Computed values

r2SCAN+U gives cuprous chromite (CuCrO2) (space group No. 12) a n(Cu 3d) per atom summed over filled states of 9.6, a band center ε_3d − E_VBM of occupied Cu states of -1.59 eV, a n(Cr 3d) per atom summed over filled states of 4.1, a band center ε_3d − E_VBM of occupied Cr states of -3.00 eV, a n(O 2p) per atom summed over filled states of 5.1 and a band center ε_2p − E_VBM of occupied O states of -4.89 eV.